Q: What does PBEsol give for a (11-20) film of Ho2CF2 (about 7 Å thick, with Y for the outermost Ho)?
A: The average distance from each atom to its closest neighbor is 2.240 Å, the thickness t measured between outermost atomic centres is 5.558 Å and the shortest interatomic distance between a substituted site and the remainder of the film is 2.166 Å.

Task: estimate the r2SCAN+SOC result for CaAu2GaAl (I-4m2).
Answer: calculated bandgap 0.00 eV

Q: What does r2SCAN+rVV10 give for BaSrCa2Sb2O (I4mm)?
A: The E_f is -1.92 eV/atom.

Q: What does r2SCAN+D4 give for Be6Cd2Zn4Te11Br (P3m1) (far pair) (remark: doubtful: it includes the strain energy of another functional's geometry)?
A: The pairwise interaction energy ΔE_int (positive = repulsive) is -1.621 eV.

Task: estimate the r2SCAN result for Ga3AlN3As (Cm).
Answer: unit cell dimension a 12.54 Å, lattice parameter b 3.353 Å and lattice parameter c 5.874 Å

Q: What does r2SCAN give for a neutral missing calcium atom in Ba3CaAu (Pm-3m) (35-atom cell)?
A: The mean density of states in a window of roughly ±0.4 eV centred on E_F is 1.228 states/eV per atom.

Q: What does PBEsol give for IrNi (I41/amd)?
A: The B_0 is 316 GPa.

Task: estimate the SCAN+rVV10 result for RbKC2(010) (Pnma) (5.7 Å film).
Answer: calculated bandgap 2.95 eV

Task: estimate the vdW-DF3-opt2 result for Na2CuN (P4/mmm).
Answer: mean density of states in a window of roughly ±0.4 eV centred on E_F 0.309 states/eV per atom

Task: estimate the HSE06 result for Cd8STe7 (Amm2).
Answer: calculated largest energy gap near the Fermi level 1.385 eV and calculated energy of the lowest unoccupied state relative to the highest occupied state 1.385 eV

Task: estimate the HSE06 result for the (101) surface of AgCuGa4 (P4/mmm) (13.7 Å film).
Answer: mean density of states in a window of roughly ±0.2 eV centred on E_F 0.297 states/eV per atom

Q: What does HSE06 give for barium chromate(001) (Cmcm) (7.9 Å film)?
A: The EA is 3.66 eV.